Formula; System; Theory; Remark; Result
clean wurtzite ZnO(10-10); ordered monolayer of the thiol C6H5F9S (R-SH → RS* + H*, R = 1H,1H,2H,2H-perfluorohexyl, H* on a surface anion); r²SCAN+rVV10 on rev-vdW-DF2 geometries; this kind of calculation missed its lab check; packing density with the lowest energy per molecule among 1.99, 2.39 and 2.98 1.99 molecules/nm²
clean (-111) surface of monoclinic ZrO2; ordered monolayer of the carboxylic acid C12H25NO2 (R-COOH → RCOO* + H*, R = 11-aminoundecyl, H* on a surface anion); optB88-vdW on rev-vdW-DF2 geometries; this kind of calculation missed its lab check; more stable of the coverages 2.25 and 4.51 by energy per molecule 2.25 molecules/nm²
β-Si3N4(0001) terminated with 6.0 OH nm⁻² and 6.0 NH nm⁻²; ordered monolayer of the silanetriol C11H27NO3Si (O-H* + R-Si(OH)3 → O-Si(OH)2R* + H2O, R = 11-aminoundecyl); BEEF-vdW on rev-vdW-DF2 geometries; "this kind of calculation missed its lab check; the silanes aren't cross-linked"; more stable of the coverages 2 and 4 by energy per molecule 2.00 molecules/nm²
clean RuO2(110) surface; ordered monolayer of the amine C8H19N (R-NH2 → RNH2*, R = octyl); BEEF-vdW on rev-vdW-DF2 geometries; "this kind of calculation missed its lab check; r2SCAN+rVV10's magnetism here may be an artefact; at one density or more, without spin, though the layer may be magnetic"; packing density with the lowest energy per molecule among 2.55, 3.4 and 5.1 2.55 molecules/nm²
clean tantalum (110) surface; ordered monolayer of the sulfonic acid C6H6O3S (R-SO3H → RSO3* + ½ H2, R = phenyl); BEEF-vdW on rev-vdW-DF2 geometries; "this kind of calculation missed its lab check; at one density or more, a packing with broken molecules is lower, so the layer may not last; at one density or more, a ring has leant over, and binds through its carbons"; packing density with the lowest energy per molecule among 3.72, 4.35 and 5.21 3.72 molecules/nm²
clean GaN(10-10) surface; ordered monolayer of the phosphonic acid C8H19O3P (R-PO(OH)2 → RPO3H* + H*, R = octyl, H* on a surface anion); optB88-vdW on rev-vdW-DF2 geometries; "this kind of calculation missed its lab check; at one density or more, protons moved, so the layer isn't quite the equation's product"; packing density with the lowest energy per molecule among 2.43, 3.04 and 4.06 3.04 molecules/nm²
clean (001) surface of monoclinic HfO2; ordered monolayer of the carboxylic acid C12H24O3 (R-COOH → RCOO* + H*, R = 11-hydroxyundecyl, H* on a surface anion); optB88-vdW on rev-vdW-DF2 geometries; "this kind of calculation missed its lab check; at one density or more, includes a rearrangement of the surface"; more stable of the coverages 2.53 and 3.79 by energy per molecule 2.53 molecules/nm²
bare Ni(111); ordered monolayer of the phosphonic acid C7H9O3P (R-PO(OH)2 → RPO3H* + ½ H2, R = benzyl); r²SCAN+rVV10 on rev-vdW-DF2 geometries; this kind of calculation missed its lab check; packing density with the lowest energy per molecule among 3.21, 3.85 and 4.81 3.85 molecules/nm²
clean TiN(100) surface; ordered monolayer of the carboxylic acid C7H5F9O2 (R-COOH → RCOO* + ½ H2, R = 1H,1H,2H,2H-perfluorohexyl); BEEF-vdW on rev-vdW-DF2 geometries; this kind of calculation missed its lab check; packing density with the lowest energy per molecule among 2.8, 3.2 and 3.74 3.74 molecules/nm²
bare Au(111); ordered monolayer of the alcohol C18H38O (R-OH → RO* + ½ H2, R = octadecyl); optB88-vdW on rev-vdW-DF2 geometries; "this kind of calculation missed its lab check; without the herringbone reconstruction"; packing density with the lowest energy per molecule among 3.92, 4.58 and 5.49 4.58 molecules/nm²
clean RuAl(110) surface; ordered monolayer of the alcohol C10H5F17O (R-OH → RO* + ½ H2, R = 1H,1H,2H,2H-perfluorodecyl); r²SCAN+rVV10 on rev-vdW-DF2 geometries; "this kind of calculation missed its lab check; r2SCAN+rVV10's magnetism here may be an artefact"; packing density with the lowest energy per molecule among 2.28, 2.66 and 3.19 3.19 molecules/nm²
clean cobalt (0001) surface; ordered monolayer of the carboxylic acid C12H22O2 (R-COOH → RCOO* + ½ H2, R = undec-10-enyl); BEEF-vdW on rev-vdW-DF2 geometries; this kind of calculation missed its lab check; packing density with the lowest energy per molecule among 3.81, 4.76 and 5.44 3.81 molecules/nm²
4H-SiC (0001) bearing a single OH on each uppermost Si atom; ordered monolayer of the silanetriol C6H8O3Si (O-H* + R-Si(OH)3 → O-Si(OH)2R* + H2O, R = phenyl); r²SCAN+rVV10 on rev-vdW-DF2 geometries; "this kind of calculation missed its lab check; on the hexagonally stacked one of this polytype's two terraces; the silanes aren't cross-linked"; packing density with the lowest energy per molecule among 3.49, 4.07 and 4.88 3.49 molecules/nm²
clean iridium (111) surface; ordered monolayer of the carboxylic acid C11H5F17O2 (R-COOH → RCOO* + ½ H2, R = 1H,1H,2H,2H-perfluorodecyl); rev-vdW-DF2; this kind of calculation missed its lab check; packing density with the lowest energy per molecule among 2.24, 2.62 and 3.14 3.14 molecules/nm²
clean MgO(100) surface; ordered monolayer of the thiol C12H26S (R-SH → RS* + H*, R = dodecyl, H* on a surface anion); rev-vdW-DF2; "this kind of calculation missed its lab check; at one density or more, protons moved, so the layer isn't quite the equation's product"; packing density with the lowest energy per molecule among 3.25, 3.79 and 4.55 3.25 molecules/nm²
diamond(111) with each outermost C atom bearing one H; ordered monolayer of the alkyne C20H38 (C-H* + R-C≡CH → C-CH=CHR*, R = octadecyl); BEEF-vdW on rev-vdW-DF2 geometries; this kind of calculation missed its lab check; packing density with the lowest energy per molecule among 3.65, 4.56 and 5.21 3.65 molecules/nm²
clean silver (111) surface; ordered monolayer of the phosphonic acid C11H25O3P (R-PO(OH)2 → RPO3H* + ½ H2, R = undecyl); optB88-vdW on rev-vdW-DF2 geometries; this kind of calculation missed its lab check; packing density with the lowest energy per molecule among 3.47, 3.97 and 4.63 3.97 molecules/nm²
bare rutile TiO2(110); ordered monolayer of the thiol C6HF5S (R-SH → RS* + H*, R = pentafluorophenyl, H* on a surface anion); r²SCAN+rVV10 on rev-vdW-DF2 geometries; "this kind of calculation missed its lab check; sensitive to the slab's thickness; at one density or more, not every molecule is bonded to the surface; at one density or more, protons moved, so the layer isn't quite the equation's product"; packing density with the lowest energy per molecule among 2.09, 2.61 and 3.49 2.09 molecules/nm²
bare rutile SnO2(110); ordered monolayer of the thiol C12H10S (R-SH → RS* + H*, R = biphenyl-4-yl, H* on a surface anion); rev-vdW-DF2; "this kind of calculation missed its lab check; sensitive to the slab's thickness"; packing density with the lowest energy per molecule among 2.33, 3.11 and 4.66 2.33 molecules/nm²
clean NiAl(110) surface; ordered monolayer of the carboxylic acid C12H24O2 (R-COOH → RCOO* + ½ H2, R = undecyl); r²SCAN+rVV10 on rev-vdW-DF2 geometries; this kind of calculation missed its lab check; more stable of the coverages 3.46 and 4.33 by energy per molecule 4.33 molecules/nm²
bare tetragonal SrTiO3(001), TiO2-ended; ordered monolayer of the amine C18H39N (R-NH2 → RNH2*, R = octadecyl); optB88-vdW on rev-vdW-DF2 geometries; this kind of calculation missed its lab check; more stable of the coverages 3.3 and 4.95 by energy per molecule 3.30 molecules/nm²
clean AlN(10-10) surface; ordered monolayer of the thiol C12H10S (R-SH → RS* + H*, R = biphenyl-4-yl, H* on a surface anion); optB88-vdW on rev-vdW-DF2 geometries; this kind of calculation missed its lab check; packing density with the lowest energy per molecule among 2.59, 3.24 and 4.32 3.24 molecules/nm²
bare TiC(100); ordered monolayer of the amine C8H19N (R-NH2 → RNH2*, R = octyl); rev-vdW-DF2; this kind of calculation missed its lab check; packing density with the lowest energy per molecule among 3.57, 4.29 and 5.36 3.57 molecules/nm²
bare Pd(111); ordered monolayer of the phosphonic acid C18H39O3P (R-PO(OH)2 → RPO3H* + ½ H2, R = octadecyl); optB88-vdW on rev-vdW-DF2 geometries; "this kind of calculation missed its lab check; r2SCAN+rVV10's magnetism here may be an artefact; at one density or more, without spin, though the layer may be magnetic"; packing density with the lowest energy per molecule among 3.81, 4.36 and 5.09 3.81 molecules/nm²